First-principles data

When ZnBeGe2N4 (Pmm2) is calculated with r2SCANh, the calculated Eg (direct) is 3.26 eV and the ρ is 5.65 g/cm^3.
When orthorhombic Cs3Pd6Te2Se6 (Amm2) is calculated with r2SCAN, the net spin moment is 0.00 μB/atom.
We ran r2SCAN+D3 on MgF2·3H2O (C2/m) and found that its ΔEf is -1.73 eV/atom.
We ran r2SCAN+D4 on α-GaO(OH) (Pnma) and found that its net spin moment is 0.00 μB/atom.
We ran r2SCAN on tetragonal cesium thallium tantalum sulfide CsTl2TaS4 (I-42m) and found that its ΔEf is -1.04 eV/atom.
When monoclinic beryllium tungsten chloride BeWCl5 (C2/m) is calculated with r2SCAN+U+rVV10, the volume per atom is 25.6 Å³/atom.
When monoclinic CI6Cl3 (Cm) is calculated with HSE06, the calculated Eg (direct) is 1.96 eV.
We ran r2SCAN+D4 on orthorhombic C3S2Cl4 (Cmcm) and found that its calculated bandgap energy is 1.65 eV.
We ran PBEsol+U+V on SrCrCl4 (I4/mcm) (element: Cr) and found that its average U value from linear response theory is 5.91 eV, its mean linear-response V (metal–ligand) is 0.46 eV and its d-projected weight at the valence-band maximum (VBM) within PBEsol+U+V is 6 %.
We ran PBE on cubic sodium rhodium oxide NaRh3O4 (Pm-3n) and found that its volume per atom is 11.3 Å³/atom.
When cubic rubidium nickel vanadium chloride Rb2NiVCl6 (Fm-3m) is calculated with r2SCAN+U, the net spin moment is 0.50 μB/atom.
We ran r2SCANh on monoclinic LaTiO3Br (C2/m) and found that its net spin moment is 0.00 μB/atom.
We ran r2SCAN on tetragonal EuSeO4 (I41/a) (remark: the magnetic order is undecided) and found that its largest atom-resolved magnetic moment is 6.71 μ_B, its magnetic polarization J is 1.00 T, its abs((N_↑ − N_↓)/(N_↑ + N_↓)) at EF is 85 % and its lowest energy among non-FM spin configurations, referenced to FM is 3 meV per magnetic atom.
When K2NiPdF6 (Fm-3m) is calculated with r2SCAN+U, the net spin moment is 0.00 μB/atom.
We ran r2SCAN on orthorhombic samarium thallium silicide Sm4Tl3Si2 (Cmmm) (remark: 4f moments left out) and found that its net spin moment is 0.00 μB/atom.
When rhombohedral lithium chromium manganese arsenide Li2CrMn2As3 (R-3m) (double counting: following, kelvin: 600) is calculated with PBEsol+DMFT at 600 K, the magnetic-ion share of the DOS at whichever edge of that gap has the smaller share is 0.0 %.
When Cs2TlFeF6 (Fm-3m) is calculated with r2SCAN, the volume per atom is 19.6 Å³/atom.
We ran r2SCAN on tetragonal Mo-Pt-Zn compound MoPt2Zn (P4/mmm) (no spin) and found that its modulus of elasticity in shear is 105 GPa and its Young's modulus (Y) is 275 GPa.
We ran HSEsol on monoclinic cesium bismuth indium bromide Cs2BiInBr6 (P21/c) and found that its calculated Eg (direct) is 1.66 eV, its calculated electronic band gap Eg with SOC included is 0.70 eV, its ρ is 4.49 g/cm^3 and its signed distance to the hull of all other phases (positive above) is 50 meV atom⁻¹.
When tetragonal Ni-Rh-Al compound NiRh2Al3 (P4/mmm) is calculated with r2SCAN, the volume per atom is 12.8 Å³/atom.
When RuB2-type osmium diboride is calculated with r2SCAN, the ΔEf is -0.23 eV/atom.
We ran r2SCAN on monoclinic thallium strontium ruthenium oxide TlSr2RuO6 (C2/m) and found that its net spin moment is 0.00 μB/atom.
When KCaPt4Si2 (P4/mmm) is calculated with r2SCAN, the net spin moment is 0.00 μB/atom.
When Cs2CoO3 (Cmcm) is calculated with r2SCAN+U, the largest atom-resolved magnetic moment is 2.15 μ_B, the magnetic polarization J is 0.00 T and the lowest energy among non-FM spin configurations, referenced to FM is -29 meV per magnetic atom.